glassy HfSiOxNy (Hf:Si = 77:23, O:N = 75:25) was studied in r²SCAN+rVV10 (remark: a learned potential made the glass; this method failed its lab check; its conductivities tend to be low), where its thermal conductivity at 300 K from Allen-Feldman theory equals 0.732 W m⁻¹ K⁻¹ and its coefficient of thermal diffusivity at 300 K equals 0.309 mm²/s. amorphous Ga43Ge30Zn27 oxide was studied in r²SCAN+rVV10 (remark: a learned potential made the glass; this method failed its lab check; its conductivities tend to be low), where its thermal conductivity at 300 K from Allen-Feldman theory equals 0.781 W m⁻¹ K⁻¹ and its coefficient of thermal diffusivity at 300 K equals 0.312 mm²/s. Within r²SCAN+rVV10, glassy Al0.61Si0.25Ti0.14O1.695 (remark: a learned potential made the glass; this method failed its lab check; its conductivities tend to be low) is found to have a thermal conductivity at 300 K from Allen-Feldman theory of 1.19 W m⁻¹ K⁻¹ and a coefficient of thermal diffusivity at 300 K of 0.521 mm²/s. amorphous Ti79La13Nb8 oxide was studied in r²SCAN+rVV10 (remark: a learned potential made the glass; this method failed its lab check; its conductivities tend to be low), where its thermal conductivity at 300 K from Allen-Feldman theory equals 1.07 W m⁻¹ K⁻¹ and its coefficient of thermal diffusivity at 300 K equals 0.417 mm²/s. glassy Ta0.54Lu0.35Al0.11O2.04 was studied in r²SCAN+rVV10 (remark: a learned potential made the glass; this method failed its lab check; its conductivities tend to be low), where its thermal conductivity at 300 K from Allen-Feldman theory equals 0.713 W m⁻¹ K⁻¹ and its coefficient of thermal diffusivity at 300 K equals 0.302 mm²/s. Within r²SCAN+rVV10, glassy Ge7S50Sb23Se20 (remark: a learned potential made the glass; this method failed its lab check; its conductivities tend to be low) is found to have a thermal conductivity at 300 K from Allen-Feldman theory of 0.154 W m⁻¹ K⁻¹ and a coefficient of thermal diffusivity at 300 K of 0.114 mm²/s. amorphous Al61Si21La18 oxynitride with 40% N was studied in r²SCAN+rVV10 (remark: a learned potential made the glass; this method failed its lab check; its conductivities tend to be low), where its thermal conductivity at 300 K from Allen-Feldman theory equals 0.993 W m⁻¹ K⁻¹ and its coefficient of thermal diffusivity at 300 K equals 0.454 mm²/s. glassy SiAlOxNy (Si:Al = 79:21, O:N = 30:70) was studied in r²SCAN+rVV10 (remark: a learned potential made the glass; this method failed its lab check; its conductivities tend to be low), where its thermal conductivity at 300 K from Allen-Feldman theory equals 1.29 W m⁻¹ K⁻¹ and its coefficient of thermal diffusivity at 300 K equals 0.620 mm²/s. Within r²SCAN+rVV10, glassy Zn0.44In0.3Ga0.26O1.28 (remark: a learned potential made the glass; this method failed its lab check; its conductivities tend to be low) is found to have a thermal conductivity at 300 K from Allen-Feldman theory of 0.787 W m⁻¹ K⁻¹ and a coefficient of thermal diffusivity at 300 K of 0.298 mm²/s. glassy Zr0.5Ti0.3La0.2O1.9 was studied in r²SCAN+rVV10 (remark: a learned potential made the glass; this method failed its lab check; its conductivities tend to be low), where its thermal conductivity at 300 K from Allen-Feldman theory equals 0.961 W m⁻¹ K⁻¹ and its coefficient of thermal diffusivity at 300 K equals 0.387 mm²/s. glassy Si–C–N–H (9 at.% Si, 63 at.% C, 6 at.% N and 22 at.% H, 2.760 g/cc) was studied in r²SCAN+rVV10 (remark: a learned potential made the glass; the glass is under strong stress; this method failed its lab check; its conductivities tend to be low), where its thermal conductivity at 300 K from Allen-Feldman theory equals 1.44 W m⁻¹ K⁻¹ and its coefficient of thermal diffusivity at 300 K equals 0.691 mm²/s. Within r²SCAN+rVV10, glassy As42Te58 (remark: a learned potential made the glass; this method failed its lab check; its conductivities tend to be low) is found to have a thermal conductivity at 300 K from Allen-Feldman theory of 0.132 W m⁻¹ K⁻¹ and a coefficient of thermal diffusivity at 300 K of 0.106 mm²/s.